three-coordinated fluorine in 4-nm-thick HfO₂ on top of 1.205-nm-thick SiO₂ with a dipole potential step of +0.4 V / VASP (PBEsol, Makov-Payne) / binding energy Eb: 0.000 eV / log₁₀ of the Vth drift in mV: -0.192 / log10 gate leakage (A/cm^2): -4.80 / log10 of the random telegraph noise in µV: 2.44